DFT results

crystal	case	theory	remark	result
4-atom tin nucleus on the surface of monolayer WS2	lowest-energy flat-lying configuration	r2SCAN+rVV10	the flat form isn't level	shortest Sn-Sn distance within the cluster 2.81 Å; shortest distance to a surface S atom 2.87 Å; net Bader charge on the cluster 0.24 e; net Hirshfeld spin moment on the cluster 0.0 μB; adhesion energy against the free cluster frozen in this shape (positive if bound) 0.87 eV
Sn_4 on O-terminated TiN(111), O filling every site of the next N layer	lowest-energy 3D or upright configuration	r2SCAN+rVV10	an idealized termination	shortest Sn-Sn distance within the cluster 2.83 Å; shortest distance to a surface O atom 2.18 Å; net Bader charge on the cluster 1.60 e; net Hirshfeld spin moment on the cluster 0.0 μB; adhesion energy against the free cluster frozen in this shape (positive if bound) 3.13 eV
5-atom Sn cluster on bare C54-TiSi2(001)	lowest-energy 3D or upright configuration	r2SCAN+rVV10	the thin slab distorts; the surface is metastable, as it has a lower form	shortest Sn-Sn distance within the cluster 2.88 Å; shortest distance to a surface Si atom 2.61 Å; net Bader charge on the cluster -0.43 e; net Hirshfeld spin moment on the cluster 0.0 μB; adhesion energy against the free cluster frozen in this shape (positive if bound) 8.91 eV